Formula  Space group  Method  Total magnetic moment per atom [μB per atom]
U3O8  Cmmm  r²SCAN+U  0.0
Zr6Co2Cu  Immm  r2SCAN  0.0
Rb2MnSnS4  I-4  r²SCAN+rVV10  0.0
AcPdRuO6  P-31c  r2SCAN  0.0
Ac2ZnRhO6  P2_1/c  r2SCAN  0.0
K2ReBrCl6  P1  r²SCAN+rVV10  0.0
Hf3FeRu2  P4/mmm  r2SCAN  0.0
Sc8Te3  C2/m  r2SCAN  0.0
LiFe6Ge5  R-3m  r2SCAN  0.0
ZnFeO(BO3)  Pmc21  r²SCAN+U  0.0
SrCd2CoF8  P2/m  r²SCAN+U  0.0
RbW3Cl9  P-3  r²SCAN+U  0.0